compound	case	functional	TS distance between the F and H atoms that become bonded [Å]	TS bond length of the Ge–H bond that is cleaved [Å]	TS bond length of the Ge–F bond that is cleaved [Å]	lower bound on the imaginary frequency of the transition state [cm⁻¹]
otherwise Cl-saturated Ge(001)(2×1)	reaction F* + H* → HF(g) (recombinative desorption) at the two atoms of one dimer (Ge-F and Ge-H), 2.56 nm² slab cell	r2SCAN+rVV10	1.23	1.82	1.97	1116